compound & symmetry & system & method & remark & defect–dislocation interaction energy at defect charge q = 0, with attraction counted as positive [eV] \\
\hline
elemental silicon & Fd-3m & He interstitial at the 90° Shockley partial dislocation, Burgers vector 1/6⟨112⟩, line along ⟨110⟩, glide plane (111), core structure: glide set, with the single-period reconstruction, one defect per 15.4 Å of line & DFT (r2SCAN) & this method missed its lab check; the clean core has a lower form, which was corrected for & 0.39 \\